Computed values

According to r2SCAN meta-GGA, CoCu₃Be₄ in P4/mmm, tetragonal has an E_f of -0.2 eV atom⁻¹.
According to r2SCAN+rVV10, CaBi₅ in Cmmm, orthorhombic has an E_f of -0.2 eV atom⁻¹.
At the r2SCAN meta-GGA level, Sr₂MgRh₄Sn₃ in P4̄m2, tetragonal shows an E_f of -0.7 eV atom⁻¹.
According to r2SCAN+U, NiMn(PO₄)₂ in R3, rhombohedral has an E_f of -2.1 eV atom⁻¹.
At the r2SCAN+rVV10 level, C₁₆H₉NO₆ in Pc, monoclinic shows an E_f of -0.2 eV atom⁻¹.
At the r2SCAN+U level, MgZnNiF₆ in P3̄1c, trigonal shows an E_f of -2.9 eV atom⁻¹.
At the r2SCAN meta-GGA level, La₂Ag₂Ga₃ in C2/m, monoclinic shows an E_f of -0.5 eV atom⁻¹.
At the r2SCAN meta-GGA level, Sc₃Ir₂Cu in P4/mmm, tetragonal shows an E_f of -0.9 eV atom⁻¹.
At the r2SCAN meta-GGA level, ScRhPt₆ in P4/mmm, tetragonal shows an E_f of -0.5 eV atom⁻¹.
According to r2SCAN+rVV10, Cs₂HgPo in Fm3̄m, cubic has an E_f of -0.8 eV atom⁻¹.
According to r2SCAN meta-GGA, MnRh₂Ir in I4̄m2, tetragonal has an E_f of -0.2 eV atom⁻¹.
According to r2SCAN meta-GGA, LaRhCuGe₂ in I4̄m2, tetragonal has an E_f of -0.7 eV atom⁻¹.
At the r2SCAN meta-GGA level, BaLuGe₄N₇ in P6₃mc, hexagonal shows an E_f of -0.7 eV atom⁻¹.
According to r2SCAN meta-GGA, Zr₄W₂Ga₃C₃ in C2/c, monoclinic has an E_f of -0.7 eV atom⁻¹.
At the r2SCAN meta-GGA level, Ba₃In₂Ga₂Ge₄ in P3̄m1, trigonal shows an E_f of -0.5 eV atom⁻¹.
At the r2SCAN meta-GGA level, V₄MnRu₅ in P4/mmm, tetragonal shows an E_f of -0.3 eV atom⁻¹.